First-principles data

Crystal, System, Functional, Remark, Result
Ti(OiPr)4 adsorbed on bare anatase TiO2(101), "not dissociated, surface concentration 0.52E14 cm-2", r2SCAN+rVV10, "at best metastable, as a reacted form is lower in r2SCAN+rVV10", d_min(Ti_ads-O_surf) 2.07 angstrom; d_min(O_ads-Ti_surf) 2.02 angstrom; largest Δr(Ti–O) upon adsorption 0.205 angstrom; largest Δr(C–O) upon adsorption 0.049 angstrom; maximum change in C–C bond length upon adsorption -0.011 angstrom
TiF₄ on partially silylated alpha-cristobalite SiO₂(101) with 2.4 OSiMe3 and 2.4 OH per nm², "not dissociated, surface concentration 0.61E14 cm-2", r2SCAN+rVV10, "distant slab atoms move, so it may depend on the cell's size; one of several forms of this termination", "d_min(Ti_ads-O_surf) 2.25 angstrom; shortest O-H···F hydrogen bond length, from surface H to acceptor F 2.00 angstrom; largest Δr(Ti–F) upon adsorption 0.037 angstrom"